* NaGaSSe, 2D form: GGA-PBEsol mean distance to the nearest neighbour 2.575 Å, height between the outermost atoms 5.826 Å, lattice constant a 3.764 Å, mean distance from the Na site to its 4 nearest neighbours 2.771 Å
* BeCdSi2P4 in I-4: r²SCAN theoretical smallest direct gap 1.699 eV
* InGaSSe, 2D form, in-plane ε_xx = ε_yy = -1%: r²SCAN hole mass (harmonic mean over directions) 3.064 m_e, energy relative to the unstrained cell 2.046 meV/atom, mean in-plane stress, positive in tension -0.973 N/m
* La₂TaNbO₈ in C2, (100)-plane biaxial strain: -0.75%: GGA-PBEsol volume 13.4 Å³/atom